DFT results

the gas-phase dissociative electron attachment e⁻ + Zn(NMe2)2 → Zn(NMe2)⁻ + NMe2 was studied in r²SCAN-D4//ωB97X-D3(BJ) (remark: not checked against measurements), where its thermodynamic threshold (T = 0 K) equals 1.38 eV.
Within PBE0-D3(BJ)//ωB97X-D3(BJ), the reaction TaOCl(g) + e⁻ → TaO⁺(g) + Cl⁻(g) + e⁻ (remark: not checked against measurements; a ground state's spin is unsure; lacks the spin-orbit correction) is found to have a thermodynamic threshold (T = 0 K) of 8.85 eV.
the gas-phase dissociative ionization e⁻ + FeCp(SiH3)(CO) → FeCp(CO) + SiH3⁺ + 2 e⁻ was studied in B2GP-PLYP-D3(BJ)//ωB97X-D3(BJ) (remark: not checked against measurements; spin-contaminated), where its thermodynamic threshold (T = 0 K) equals 10.63 eV.
Within B2GP-PLYP-D3(BJ)//ωB97X-D3(BJ), the gas-phase ion-pair formation e⁻ + SnH3(tBu) → SnH3⁻ + tBu⁺ + e⁻ (remark: not checked against measurements) is found to have a thermodynamic threshold (T = 0 K) of 7.43 eV.
Within B2GP-PLYP-D3(BJ)//ωB97X-D3(BJ), the gas-phase dissociative electron attachment e⁻ + SnEt2Cl2 → SnEt2Cl⁻ + Cl (remark: not checked against measurements) is found to have a thermodynamic threshold (T = 0 K) of 1.75 eV.
Within PBE0-D3(BJ)//ωB97X-D3(BJ), the gas-phase dissociative electron attachment e⁻ + GaMe2(iPr) → GaMe(iPr) + CH3⁻ (remark: not checked against measurements) is found to have a thermodynamic threshold (T = 0 K) of 3.17 eV.
Within r²SCAN-D4//ωB97X-D3(BJ), the gas-phase dissociative electron attachment e⁻ + ZnEt(NiPr2) → ZnEt + NiPr2⁻ (remark: not checked against measurements) is found to have a thermodynamic threshold (T = 0 K) of 2.20 eV.
Si(OH)2⁺ formation from gas-phase SiH(OH)2 (e⁻ + SiH(OH)2 → Si(OH)2⁺ + H + 2e⁻) was studied in PBE0-D3(BJ)//ωB97X-D3(BJ) (remark: not checked against measurements), where its thermodynamic threshold (T = 0 K) equals 10.74 eV.
the gas-phase ion-pair formation e⁻ + Si(iPr)F3 → SiF3⁻ + iPr⁺ + e⁻ was studied in PBE0-D3(BJ)//ωB97X-D3(BJ) (remark: not checked against measurements), where its thermodynamic threshold (T = 0 K) equals 8.90 eV.
the gas-phase DEA reaction ScH3 + e⁻ → ScH2 + H⁻ was studied in CCSD(T)//ωB97X-D3(BJ) (remark: not checked against measurements), where its thermodynamic threshold (T = 0 K) equals 2.39 eV.
the gas-phase dissociative ionization e⁻ + InBr3(NCMe) → InBr2(NCMe) + Br⁺ + 2 e⁻ (NCMe: acetonitrile) was studied in r²SCAN-D4//ωB97X-D3(BJ) (remark: not checked against measurements), where its thermodynamic threshold (T = 0 K) equals 15.19 eV.
the gas-phase dissociative electron attachment e⁻ + ZnMe(NHMe) → Zn(NHMe) + CH3⁻ was studied in B2GP-PLYP-D3(BJ)//ωB97X-D3(BJ) (remark: not checked against measurements), where its thermodynamic threshold (T = 0 K) equals 3.22 eV.